When beryllium diboride (F-43m, cubic) is calculated with diffusion Monte Carlo on cohesion (with LDA's fixed nodes), the cohesive energy E_coh from diffusion quantum Monte Carlo is 5.09 eV atom⁻¹.
When calcite-type aluminum orthoborate is calculated with diffusion Monte Carlo on cohesion (with LDA's fixed nodes), the cohesive energy E_coh from diffusion quantum Monte Carlo is 6.60 eV atom⁻¹.
We ran diffusion Monte Carlo on cohesion (with LDA's fixed nodes) on TeO3 (R-3c) and found that its cohesive energy E_coh from diffusion quantum Monte Carlo is 3.23 eV atom⁻¹.
When aluminum antimonate (P2/c, monoclinic) is calculated with diffusion Monte Carlo on cohesion (with LDA's fixed nodes), the cohesive energy E_coh from diffusion quantum Monte Carlo is 5.31 eV atom⁻¹.
We ran diffusion Monte Carlo on cohesion (with LDA's fixed nodes) on antifluorite rubidium oxide and found that its cohesive energy E_coh from diffusion quantum Monte Carlo is 2.52 eV atom⁻¹. Measurements on it find a cohesive energy of 177.8 kcal/mol, or 2.57 eV per atom (atomization energy per formula unit).
When ScLiRb2F6 (Fm-3m, cubic) is calculated with diffusion Monte Carlo on cohesion (with LDA's fixed nodes), the cohesive energy E_coh from diffusion quantum Monte Carlo is 4.86 eV atom⁻¹.
When KLYF (P21/c, monoclinic) is calculated with diffusion Monte Carlo on cohesion (with LDA's fixed nodes), the cohesive energy E_coh from diffusion quantum Monte Carlo is 5.19 eV atom⁻¹.
When BeB7 (Cm, monoclinic) is calculated with diffusion Monte Carlo on cohesion (with LDA's fixed nodes), the cohesive energy E_coh from diffusion quantum Monte Carlo is 5.76 eV atom⁻¹.
When rock-salt NaF (Fm-3m) is calculated with diffusion Monte Carlo on cohesion (with LDA's fixed nodes), the cohesive energy E_coh from diffusion quantum Monte Carlo is 3.98 eV atom⁻¹. In experiments on it, the cohesive energy is 181.8 kcal/mol.
We ran diffusion Monte Carlo on cohesion (with LDA's fixed nodes) on anti-bixbyite beryllium phosphide and found that its cohesive energy E_coh from diffusion quantum Monte Carlo is 3.62 eV atom⁻¹.
When AgKF6 (R-3, rhombohedral) is calculated with diffusion Monte Carlo on cohesion (with LDA's fixed nodes), the cohesive energy E_coh from diffusion quantum Monte Carlo is 2.28 eV atom⁻¹.
When ammonium bromide (P-43m, cubic) is calculated with diffusion Monte Carlo on cohesion (with LDA's fixed nodes), the cohesive energy E_coh from diffusion quantum Monte Carlo is 3.22 eV atom⁻¹.
When selenium (R-3, rhombohedral) is calculated with diffusion Monte Carlo on cohesion (with LDA's fixed nodes), the cohesive energy E_coh from diffusion quantum Monte Carlo is 2.45 eV atom⁻¹. Experimentally, Se (P3121) has a cohesive energy of 227 kJ/mol (atomisation energy).
When Y2SeS2 (Immm, orthorhombic) is calculated with diffusion Monte Carlo on cohesion (with LDA's fixed nodes), the cohesive energy E_coh from diffusion quantum Monte Carlo is 5.79 eV atom⁻¹.
When α-arsenic triselenide is calculated with diffusion Monte Carlo on cohesion (with LDA's fixed nodes), the cohesive energy E_coh from diffusion quantum Monte Carlo is 2.82 eV atom⁻¹. As measured, As2Se3 (phase not stated) has a cohesive energy of 2.93 eV per atom (heats of formation).
When ZrBaN2 (P4/nmm, tetragonal) is calculated with diffusion Monte Carlo on cohesion (with LDA's fixed nodes), the cohesive energy E_coh from diffusion quantum Monte Carlo is 5.93 eV atom⁻¹.
We ran diffusion Monte Carlo on cohesion (with LDA's fixed nodes) on Ba3MgSb2O9 (P63/mmc) and found that its cohesive energy E_coh from diffusion quantum Monte Carlo is 5.07 eV atom⁻¹.
When double perovskite MgPb2TeO6 (R-3, rhombohedral) is calculated with diffusion Monte Carlo on cohesion (with LDA's fixed nodes), the cohesive energy E_coh from diffusion quantum Monte Carlo is 4.16 eV atom⁻¹.
We ran diffusion Monte Carlo on cohesion (with LDA's fixed nodes) on sodium hydride (Fm-3m, cubic) and found that its cohesive energy E_coh from diffusion quantum Monte Carlo is 2.02 eV atom⁻¹. Experimentally, it has a cohesive energy of 91.8 kcal/mol (298 K).
When Ca7Zr3Sb2O18 (P1) is calculated with diffusion Monte Carlo on cohesion (with LDA's fixed nodes), the cohesive energy E_coh from diffusion quantum Monte Carlo is 6.07 eV atom⁻¹.
When orthorhombic barium disilicide is calculated with diffusion Monte Carlo on cohesion (with LDA's fixed nodes), the cohesive energy E_coh from diffusion quantum Monte Carlo is 4.16 eV atom⁻¹.
We ran diffusion Monte Carlo on cohesion (with LDA's fixed nodes) on Ca4SbPO (P4/nmm, tetragonal) and found that its cohesive energy E_coh from diffusion quantum Monte Carlo is 4.09 eV atom⁻¹.
When ZrCaTeO6 (P321, trigonal) is calculated with diffusion Monte Carlo on cohesion (with LDA's fixed nodes), the cohesive energy E_coh from diffusion quantum Monte Carlo is 5.35 eV atom⁻¹.
We ran diffusion Monte Carlo on cohesion (with LDA's fixed nodes) on alpha-calcium fluoride and found that its cohesive energy E_coh from diffusion quantum Monte Carlo is 5.43 eV atom⁻¹. As measured, it has a cohesive energy of 5.35 eV per atom.